First-principles data

r2SCAN+SOC gives an arsenic-for-tin substitution in GeSi₂C₂Sn (P6₃mc, no. 186) (1 in 8) a substitution energy of 1.5 eV.